{"formula": "C-type O3Y2", "case": "N_O–N_O complex, charge -1, spin 1/2, about C2 symmetry, nucleus: Y with 5 O at 2.24 to 2.37 Å and 1 N at 2.28 Å, 2.28 Å from the atom with the most spin, mean of 2 alike", "xc": "HSE06 hybrid DFT", "remark": "this charge is never the stable one; the isotropic part lacks core polarization", "isotropic part of the ⁸⁹Y hyperfine tensor [MHz]": 4.03, "⁸⁹Y dipolar hyperfine coupling constant T (A∥ = A_iso + 2T) [MHz]": -0.30}